Computed values

Q: What does DFT-HSE06 give for a (10-10) slab of Al3Co2PdZr3 (space group P-62m, No. 189) (12.0 Å film)?
A: The work function is 3.83 eV.

Q: What does TM give for the (10-11) surface of Au6CuSn12 (space group R-3) (7.7 Å film)?
A: The density of states within about 0.2 eV of the Fermi level is 0.413 states/eV per atom.

Q: What does r²SCAN+D3(BJ)-ATM give for Be substituting for Bi in rhombohedral Bi2Se3 (space group R-3m) (1 in 14)?
A: The substitution energy is 0.70 eV.

Q: What does DFT-HSE06 give for the (010) surface of HfPdSb (space group Pnma) (4.4 Å film)?
A: The work function is 4.15 eV.

Q: What does revTPSS give for bismuth indate (space group Pnma, No. 62) (remark: doubtful: it includes the strain energy of another functional's geometry)?
A: The formation energy is -1.40 eV/atom.

Task: estimate the TM result for a (001) slab of wolframite-type magnesium molybdate (9.8 Å film) (remark: doubtful: it includes the strain energy of another functional's geometry).
Answer: surface energy 1.08 J/m2

Task: estimate the optB88-vdW result for Pb substituting for In (site 2 of 2) in Pd12AuIn3 (space group P4/mmm) (1 in 6).
Answer: density of states within about 0.4 eV of the Fermi level 0.802 states/eV per atom

Q: What does DFT-HSE06 give for Ag2Se4W (space group I-42m, No. 121) (remark: doubtful: it includes the strain energy of another functional's geometry)?
A: The formation energy is -0.26 eV/atom.